Calculated properties

formula, space group, theory, remark, RhPdNi2Ge2–RhAuNi2Ge2 mixing energy (P4mm endmembers as reference) [meV per atom]
Rh2PdAuNi4Ge4, I4mm, SCAN, doubtful: it includes the strain energy of another functional's geometry, -5.067